With DFT-r2SCAN, we obtain for YIrGe2 (space group No. 63) (at 9 GPa) a maximum first-shell Y–neighbour separation r_max of 3.680 Å and a ΔV/V0 of -6.260 %. Calculations on LaY5Sc2O12 (space group P1) (at 3 GPa) with DFT-r2SCAN yield a maximum first-shell Y–neighbour separation r_max of 2.349 Å and a ΔV/V0 of -1.907 %. With DFT-r2SCAN, we obtain for YSn2 (space group No. 63) (ε_biax = +2.4% in the (001) plane) a maximum first-shell Y–neighbour separation r_max of 3.550 Å and a strain component in the direction normal to (001) of -1.717 %.